Calculated properties

BaCd₂(AsO₄)₂ [R3̄, No. 148] by r²SCAN => electron density of states mass 0.36 m_e, effective density of conduction states at 300 K 5.4e+18 per cm³, distance to the next conduction band 2.85 eV, hole mass 3.8 m_e, hole density of states mass 7.2 m_e, effective density of valence states at 300 K 4.9e+20 per cm³
LiSr2ScB4O10 [P21/c] by r²SCAN => electron density of states mass 8.0 m_e, effective density of conduction states at 300 K 5.7e+20 per cm³, distance to the next conduction band 0.00 eV, hole mass 11 m_e, hole density of states mass 12 m_e, effective density of valence states at 300 K 1e+21 per cm³
MnScInBr₆ [P312, No. 149] by r2SCAN+U+rVV10 => electron density of states mass 7.1 m_e, effective density of conduction states at 300 K 4.7e+20 per cm³, distance to the next conduction band of its spin 0.00 eV, hole mass 0.88 m_e, hole density of states mass 0.95 m_e, effective density of valence states at 300 K 2.3e+19 per cm³
LiZrNiAl [F4̄3m, No. 216] by r²SCAN => electron density of states mass 4.5 m_e, effective density of conduction states at 300 K 2.4e+20 per cm³, distance to the next conduction band 1.21 eV, hole mass 1.5 m_e, hole density of states mass 6.0 m_e, effective density of valence states at 300 K 3.7e+20 per cm³
FrTl₃Cl₈ [P3̄m1, No. 164] by r2SCAN+rVV10 => electron density of states mass 0.59 m_e, effective density of conduction states at 300 K 1.1e+19 per cm³, distance to the next conduction band 0.80 eV, hole mass 11 m_e, hole density of states mass 10 m_e, effective density of valence states at 300 K 8.1e+20 per cm³
Ba₂GeO₄ [P2₁/c, No. 14] by r²SCAN => electron density of states mass 0.45 m_e, effective density of conduction states at 300 K 7.6e+18 per cm³, distance to the next conduction band 0.98 eV, hole mass 15 m_e, hole density of states mass 9.3 m_e, effective density of valence states at 300 K 7.1e+20 per cm³
BaSrAg₂Se₂F₂ [P4mm, No. 99] by r²SCAN => electron density of states mass 0.33 m_e, effective density of conduction states at 300 K 4.7e+18 per cm³, distance to the next conduction band 1.46 eV, hole mass 0.96 m_e, hole density of states mass 3.0 m_e, effective density of valence states at 300 K 1.3e+20 per cm³
K₂MnSe₂ [Ibam, No. 72] by r2SCAN+rVV10 => electron density of states mass 0.40 m_e, effective density of conduction states at 300 K 6.4e+18 per cm³, distance to the next conduction band of its spin 0.38 eV, hole mass 5.3 m_e, hole density of states mass 7.5 m_e, effective density of valence states at 300 K 5.1e+20 per cm³